Computed values

Q: What does r2SCAN give for Rb3Ac2InO6 (C2/m)?
A: The average electron effective mass is 0.39 m₀.

Q: What does HSE06 give for Cs<sub>2</sub>LiScI<sub>6</sub> (P-3m1, trigonal)?
A: The theoretical smallest direct gap is 3.27 eV, the theoretical band-gap energy (incl. SOC) is 3.14 eV and the theoretical spin-orbit-corrected direct band-gap energy is 3.14 eV.

Q: What does r²SCAN+U shifted to the HSE06 gap give for FeWO<sub>4</sub> (Pbcn, orthorhombic)?
A: The RI (long-wavelength limit) is 2.34, the electronic contribution to the dielectric constant is 5.49, the n(589 nm) is 2.55, the long-wavelength refractive-index anisotropy is 0.218, the birefringence (λ = 589 nm) is 0.294 and the absorption threshold for vertical transitions at α = 1 μm⁻¹ is 2.06 eV.
Experimentally, FeWO4 (ferberite, P2/c) has a refractive index of 2.305 (single listed value for biaxial crystal).

Q: What does r2SCAN give for LaIrSi (P4/nmm, tetragonal)?
A: The atomization energy per atom with SOC is 5.97 eV per atom.